Simulation summary

compound, symmetry, case, functional, result
KCr3O8, C2/m, -, HSE06 hybrid DFT, magnetic moment 0.25 μ_B/atom
Ge2Si, I-4m2, "+2% biaxial strain in the (001) plane, other dimensions held", HSE06@PBE, computed Eg (direct) 0.851 eV